DFT results

- GaAs (space group F-43m), O on As's site at the As core of the perfect 60° dislocation, Burgers vector 1/2⟨110⟩, line along ⟨110⟩, glide plane (111), core structure: glide set, with a 5/7 ring and a single period, one defect per 16.0 Å of line: DFT (r2SCAN) nearest-neighbour distance of O in the bulk, charge state +1 2.01 Å, Löwdin partial charge of O in the bulk for the +1 charge state -0.67 e